Simulation summary

At the rigid-ion Morse (force field) level, CaZnO2 (space group I41/amd, No. 141) shows a volume of 11.6 Å³/atom.

According to PET-OMAD-S (machine-learned potential), B4PBiSb2 (space group R3m) has a volume of 16.7 Å³/atom.

At the r2SCAN level, Ag2CdGeTe2Se2 (space group C2, No. 5) (biaxially strained by -1.5% in the (100) plane) shows a volume of 28.9 Å³/atom.

At the LDA level, Hf2ZrCu (space group P4/mmm, No. 123) shows a volume of 18.4 Å³/atom.